DFT results

compound, case, functional, remark, result
amorphous Ga-Zn-O with Ga:Zn = 2:1, "O atom (bonded to 1 Ga and 2 Zn; 3.32 Å from the defect) at interstitial H (charge +1; as a hydroxyl; nearest metals Zn at 2.4 Å, Ga at 2.4 Å, Ga at 2.6 Å, Zn at 2.6 Å and Ga at 2.8 Å)", HSE06 on r2SCAN geometries, such values missed their lab check; a learned potential made the glass; includes a lasting rearrangement of the glass, quadrupole coupling C_Q of ¹⁷O 4.98 MHz
amorphous Ga-Zn-O with Ga:Zn = 1:5, "O atom (bonded to 1 Ga and 2 Zn; 2.96 Å from the defect) at interstitial H (charge -1; as H on metal; nearest metals Zn at 1.7 Å, Zn at 2.0 Å, Zn at 2.4 Å, Zn at 2.5 Å and Zn at 2.9 Å)", LAK on r2SCAN geometries, such values missed their lab check; a learned potential made the glass; usually not the lowest form at this charge, quadrupole coupling C_Q of ¹⁷O 4.78 MHz
amorphous In-Ga-O with In:Ga = 1:1, "O atom (bonded to 1 In and 2 Ga; 3.71 Å from the defect) at an O vacancy holding one H (charge +1; as H on metal; the missing O was bonded to 1 In and 2 Ga; nearest metals Ga at 1.9 Å, In at 2.2 Å, Ga at 2.4 Å, Ga at 2.9 Å and Ga at 3.5 Å)", HSE06 on r2SCAN geometries, such values missed their lab check; a learned potential made the glass, quadrupole coupling C_Q of ¹⁷O 4.54 MHz
amorphous In-Ga-Zn oxide (In:Ga:Zn = 2:1:2), "O atom (bonded to 2 In and 2 Zn; 3.59 Å from the defect) at an O vacancy (charge +2; the missing O was bonded to 2 In and 1 Zn; nearest metals In at 1.7 Å, In at 2.4 Å, Zn at 2.8 Å, Ga at 3.1 Å and Zn at 3.5 Å)", LAK on r2SCAN geometries, "such values missed their lab check; a learned potential made the glass; the sign means little, as η is near 1", quadrupole coupling C_Q of ¹⁷O 2.81 MHz
non-crystalline In–Ga–Zn oxide with [In]:[Ga]:[Zn] = 1:4:1, "O atom (bonded to 3 Ga; 2.50 Å from the defect) at interstitial H (charge -1; as H on metal; nearest metals Zn at 1.6 Å, Ga at 1.8 Å, Ga at 2.4 Å, Ga at 2.8 Å and Ga at 2.9 Å)", HSE06 on r2SCAN geometries, such values missed their lab check; a learned potential made the glass; usually not the lowest form at this charge; includes a lasting rearrangement of the glass, quadrupole coupling C_Q of ¹⁷O 5.03 MHz
amorphous Ga2O3, "O atom (bonded to 3 Ga; 3.97 Å from the defect) (the lower in coupling of 2 such) at an O vacancy holding one H (charge -1; as H on metal; the missing O was bonded to 3 Ga; nearest metals Ga at 1.7 Å, Ga at 1.9 Å, Ga at 2.1 Å, Ga at 3.1 Å and Ga at 3.3 Å)", DFT-r2SCAN, such values missed their lab check; a learned potential made the glass; metals trap two of the electrons; includes a lasting rearrangement of the glass, quadrupole coupling C_Q of ¹⁷O 5.29 MHz; field-gradient asymmetry η 0.50
amorphous In-Ga-O with In:Ga = 1:2, "O atom (bonded to 2 In and 2 Ga; 3.16 Å from the defect) at an O vacancy holding one H (charge -1; as H on metal; the missing O was bonded to 2 In and 1 Ga; nearest metals In at 1.6 Å, Ga at 1.8 Å, In at 2.5 Å, Ga at 3.1 Å and Ga at 3.3 Å)", LAK on r2SCAN geometries, "such values missed their lab check; a learned potential made the glass; metals trap two of the electrons, and in HSE06 such forms are almost never as stable as charge +1", quadrupole coupling C_Q of ¹⁷O 2.26 MHz
amorphous In-Zn oxide (In:Zn = 2:1), "O atom (bonded to 4 In; 2.28 Å from the defect) at an O vacancy (charge +2; the missing O was bonded to 4 In; nearest metals In at 2.1 Å, In at 2.3 Å, In at 2.5 Å, In at 2.6 Å and In at 3.3 Å)", LAK on r2SCAN geometries, such values missed their lab check; a learned potential made the glass, quadrupole coupling C_Q of ¹⁷O 2.69 MHz
non-crystalline In–Ga–Zn oxide with [In]:[Ga]:[Zn] = 5:1:3, "O atom (bonded to 3 In and 1 Zn at 2.01 to 2.24 Å), defect-free, quenched sample 6", HSE06 on r2SCAN geometries, such values missed their lab check; a learned potential made the glass, quadrupole coupling C_Q of ¹⁷O -2.47 MHz
non-crystalline In–Ga–Zn oxide with [In]:[Ga]:[Zn] = 1:3:6, "O atom (bonded to 1 Ga and 2 Zn; 3.05 Å from the defect) at interstitial H (charge +1; as a hydroxyl; nearest metals Zn at 2.4 Å, Zn at 2.4 Å, Zn at 2.5 Å, Ga at 2.6 Å and Zn at 2.6 Å)", LAK on r2SCAN geometries, such values missed their lab check; a learned potential made the glass, quadrupole coupling C_Q of ¹⁷O 5.32 MHz
amorphous In-Zn oxide (In:Zn = 1:3), "O atom (bonded to 1 In and 2 Zn; 2.97 Å from the defect) at interstitial H (charge -1; as H on metal; nearest metals Zn at 1.6 Å, Zn at 1.7 Å, Zn at 2.8 Å, Zn at 3.1 Å and Zn at 3.2 Å)", HSE06 on r2SCAN geometries, such values missed their lab check; a learned potential made the glass; usually not the lowest form at this charge; includes a lasting rearrangement of the glass, quadrupole coupling C_Q of ¹⁷O 4.19 MHz
non-crystalline In–Ga–Zn oxide with [In]:[Ga]:[Zn] = 3:2:1, "O atom (bonded to 3 In and 1 Ga; 3.48 Å from the defect) at an O vacancy (charge +2; the missing O was bonded to 3 In; nearest metals In at 2.0 Å, In at 2.3 Å, In at 2.4 Å, Ga at 3.1 Å and Ga at 3.4 Å)", DFT-r2SCAN, such values missed their lab check; a learned potential made the glass, quadrupole coupling C_Q of ¹⁷O -2.41 MHz; field-gradient asymmetry η 0.80